Simulation summary

PdB (Cmcm)
functional: DFT-LDA
atomic volume: 10.0 Å^3/atom

ordered Sr0.5Ca0.5Cl (R-3m)
functional: PET-MAD-S 1.6 (machine-learned potential)
remark: doubtful: it relaxed to a cell whose proportions differ from the given one's by over 8%; without LO-TO splitting
ω_max(Γ): 203 cm⁻¹

WOCl4 (tungsten(VI) oxytetrachloride) (P-1)
functional: r2SCAN+D3(BJ)
heat of formation: -1.39 eV atom⁻¹
expt.: WOCl4 (I4): formation enthalpy = -671.11 kJ/mol (single crystal, 298.15 K, solution calorimetry)

As4BeGe2Mg (I-4)
functional: SOGGA11
theoretical minimum vertical band gap: 0.792 eV

Pd5Pt (P4/mmm)
functional: HSEsol
remark: doubtful: it relaxed to a cell whose proportions differ from the given one's by over 8%
atomic volume: 14.5 Å^3/atom

Al2AsN2P2Sb3 (Cm)
functional: AM05
density of states N(E) averaged over approximately EF ± 0.2 eV: 0.108 states/eV per atom

GePdPt (P63mc)
functional: PBEsol+DMFT
largest screened d-shell local moment in the paramagnetic phase: 0.015 μ_B
largest instantaneous d-shell magnetic moment: 0.741 μ_B
ratio of the quasiparticle effective mass to the band mass: 1.015

F2Li (P-1)
functional: r2SCAN50
theoretical minimum vertical band gap: 8.482 eV

AgIn2PSe2 (I-4m2), +1% biaxial strain in the (001) plane, other dimensions held
functional: HSE06 hybrid DFT
wavenumber of the lowest-lying optical phonon at the Brillouin zone centre (negative if imaginary): 37.41 cm⁻¹

I2Br (C2), +3% uniaxial strain along [010]
functional: DFT-LDA
strain energy Es: 0.152 meV/atom
uniaxial stress (tension positive): 0.087 GPa

BaIn3Zn (I4mm)
functional: HSE06 hybrid DFT
heat of formation: -0.43 eV atom⁻¹

AgCu2Ir (P4/mmm), at 2.5 GPa
functional: HSE06 hybrid DFT
atomic volume: 13.7 Å^3/atom

AsBiCd2Sb2Sn2 (C2)
functional: DFT (PBEsol)
heat of formation: 0.02 eV atom⁻¹

AlBiCdTe (R3m)
functional: r2SCAN meta-GGA
atomic volume: 33.5 Å^3/atom

AuInSe2 (R3m), on the lattice of TlInSe2
functional: WC
density of states N(E) averaged over approximately EF ± 0.2 eV: 0.334 states/eV per atom
avg. Fermi velocity vF: 4.740 10⁵ m/s

silicon-III, at 6 GPa
functional: modified Tersoff (force field)
remark: without LO-TO splitting
ω_max(Γ): 571 cm⁻¹
expt.: Si (diamond, Fd-3m) at ambient pressure: highest zone-centre phonon = 520.2 cm⁻¹ (single crystal, 298 K, Raman scattering)

Co3IrSc2 (R-3m)
functional: revTPSS
density of states N(E) averaged over approximately EF ± 0.4 eV: 1.234 states/eV per atom

AgIn2 (R-3m)
functional: PET-MAD-S 1.6 (machine-learned potential)
remark: doubtful: it relaxed to a cell whose proportions differ from the given one's by over 8%
heat of formation: 0.04 eV atom⁻¹

LiLuSTe (P3m1)
functional: mBEEF
heat of formation: -1.68 eV atom⁻¹

IrMo2Rh (Pmmm)
functional: DFT-LDA
remark: doubtful
density of states N(E) averaged over approximately EF ± 0.2 eV: 0.506 states/eV per atom

Al3FeMn2 (P4/mmm)
functional: r2SCAN meta-GGA
remark: doubtful
heat of formation: -0.25 eV atom⁻¹

AlB4PSb4 (R3m)
functional: DFT (PBEsol)
wavenumber of the lowest-lying optical phonon at the Brillouin zone centre (negative if imaginary): 36.78 cm⁻¹

AgIrNi2 (R-3m)
functional: r2SCAN meta-GGA
heat of formation: 0.19 eV atom⁻¹

Pt3Rh (Pm-3m)
functional: r2SCAN meta-GGA
lattice constant a: 3.906 angstrom
mass per unit volume: 19.18 g/cm³
mean nearest-neighbour (NN) spacing: 2.762 angstrom
shortest distance between rhodium and a neighbouring atom: 2.762 angstrom